Simulation summary

Formula & Symmetry & System & Functional & Remark & Surface energy [J/m²] \\
\hline
(1 0 0)-oriented CaBe₂Ge₂ surface & P4/nmm, #129 & 4.0 Å thin film & GGA-PBE & - & 0.87 \\
(1 1 0)-oriented sphalerite-type cadmium telluride surface & - & 11.5 Å thin film & revPBE+D3 & doubtful: it includes the strain energy of another functional's geometry & 0.42 \\